DFT results

Crystal; Symmetry; Case; Method; Remark; Result
triclinic AgHZnP2O7; No. 2; -; MACE-MPA-0 (machine-learned potential); -; lowest zone-centre optic mode frequency (negative when imaginary) 33.65 cm⁻¹
rhombohedral Zn2ScAl3O8; No. 166; -; GGA-PBEsol; -; "cell length a 5.782 Å; c-axis length 14.61 Å; density 4.529 g/cm³; mean distance to the closest neighbouring atom 1.943 Å; shortest Sc–X distance (X in the first shell) 2.065 Å; maximum first-shell bond length around scandium 2.065 Å"
rhombohedral CoAg2Cu2; No. 160; (0001) plane strained biaxially by +1%; GGA-PBEsol; -; "cell length a 2.711 Å; c-axis length 32.08 Å; density 9.801 g/cm³; mean distance to the closest neighbouring atom 2.602 Å; shortest Cu–X distance (X in the first shell) 2.471 Å; maximum first-shell bond length around copper 2.711 Å"
Fe2RhCo; P4/mmm; +2.25% shear strain between [100] and [001]; GGA-PBE; -; "mean density of states in a window of roughly ±0.2 eV centred on E_F 0.805 states/eV per atom; mean Fermi velocity ⟨v_F⟩ 2.940 10⁵ m/s; spin polarisation near the Fermi level -65.81 %; largest on-site spin moment 2.952 μ_B"
tetragonal TiTaC2; No. 123; using the VTaC2 cell parameters; MACE-MPA-0 (machine-learned potential); -; lowest zone-centre optic mode frequency (negative when imaginary) 209.2 cm⁻¹
trigonal Sn4ZrGe3; No. 156; -; rSCAN; -; theoretical lowest direct band-gap energy E_dir 0.355 eV
triclinic Na4TeO5; No. 2; 8 GPa; GGA-PBE; -; effective mass of electrons 0.46 mₑ
monoclinic Hf2ZrNiSi4; No. 6; under uniaxial strain of -1% in the [010] direction; LDA; -; mean density of states in a window of roughly ±0.2 eV centred on E_F 0.543 states/eV per atom
hexagonal ordered W0.5Mo0.5Co3; No. 187; under uniaxial strain of +2% in the [11-20] direction; RPBE; -; "mean density of states in a window of roughly ±0.2 eV centred on E_F 0.764 states/eV per atom; spin polarisation near the Fermi level -12.05 %; largest on-site spin moment 0.366 μ_B"
orthorhombic Y11Fe4In9; No. 65; -; GGA-PBE; -; heat of formation -0.4 eV per atom
monoclinic PbSnSSe; No. 6; (001) plane strained biaxially by -2%; LDA; doubtful; effective mass of electrons 0.23 mₑ
Hf2Mo3N5; R-3m; -; PET-OMAD-S (machine-learned potential); -; lowest zone-centre optic mode frequency (negative when imaginary) -171.6 cm⁻¹
Pt2Ni2GeSi3; Pm; -; r²SCAN; -; mean density of states in a window of roughly ±0.2 eV centred on E_F 0.222 states/eV per atom
Mo2SSe2Te; P3m1; +1% biaxial strain in the (0001) plane; GW (G0W0 from LDA); doubtful; theoretical E_g 0.7 eV
orthorhombic YSc2InN4; No. 25; (001) plane strained biaxially by +1.6%; GGA-PBEsol; -; cell volume per atom 13 A^3/atom
B4 magnesia; -; +3.6% [1-100]/[0001] shear strain; LDA; -; effective mass of electrons 0.34 mₑ
EuPt4Tl2In2; P63/mmc; -; PBE+U; -; "cell length a 4.690 Å; c-axis length 20.92 Å"
tetragonal MnRu2Al; No. 139; -; GGA-PBEsol; -; magnetization M 0.0 μB/atom
monoclinic TiBi2FeO6; No. 12; -; PET-OMat-S (machine-learned potential); -; cell volume per atom 13 A^3/atom
orthorhombic ordered Hf0.25Zr0.75S2; No. 38; -; GGA-PBEsol; -; cell volume per atom 20 A^3/atom
NaTl-type LiZn; -; -; SevenNet-l3i5 (machine-learned potential); -; heat of formation -0.2 eV per atom
triclinic Ba2LaRuO6; No. 2; under uniaxial strain of +2% in the [100] direction; WC; -; magnetization M 0.3 μB/atom
trigonal LiCrPBr; No. 156; (0001) plane strained biaxially by +1.5%; HSE; -; theoretical E_g 1.2 eV
trigonal Mg3H4O5; No. 164; +2% strain along the [1-100] axis, no transverse cell relaxation; PBE0@PBE; -; theoretical E_g 6.6 eV